First-principles data

La3 S8 Y5 (R-3m, No. 166) / vdW-DF3-opt1 / density of states within about 0.4 eV of the Fermi energy 0.494 states/eV per atom
Hf1 Nb2 O8 Ti1 (Cmm2, No. 35) / DFT (LDA) / density of states within about 0.4 eV of the Fermi energy 0.583 states/eV per atom / spin polarization P close to the Fermi level 17.83 % / largest single-site spin moment (m_max) 0.426 Bohr magnetons
Mg6LaCu2 (P4/mmm), Mn substituting for Cu, 25% Mn / AM05 (remark: doubtful: the k-mesh, or the interpolation on it, may be too coarse) / density of states within about 0.4 eV of the Fermi energy 0.585 states/eV per atom / spin polarization P close to the Fermi level -10.52 %
Hf1 N3 Zr2 (P-6m2, No. 187), neutral nitrogen vacancy (site 3 of 3), 48-atom cell / HISS / density of states within about 0.4 eV of the Fermi energy 0.212 states/eV per atom
Ga4 Ir1 Ru2 Sr1 (R-3m, No. 166) / HSEsol / density of states within about 0.4 eV of the Fermi energy 0.390 states/eV per atom
Al1 Cr4 W1 (F-43m, No. 216), neutral tungsten vacancy, 24-atom cell / DFT-PBEsol / density of states within about 0.4 eV of the Fermi energy 0.804 states/eV per atom
Ag4 Ba1 Zn1 (P-6m2, No. 187) / r2SCAN+SOC / density of states within about 0.4 eV of the Fermi energy 0.383 states/eV per atom
Co4 Ni1 Pt1 (Pmm2, No. 25), neutral cobalt vacancy (next to 11 Co and 1 Ni), 36-atom cell / DFT (r2SCAN) / density of states within about 0.4 eV of the Fermi energy 0.896 states/eV per atom / spin polarization P close to the Fermi level -67.11 % / total spin magnetic moment of the cell 49 Bohr magnetons / largest single-site spin moment (m_max) 2.011 Bohr magnetons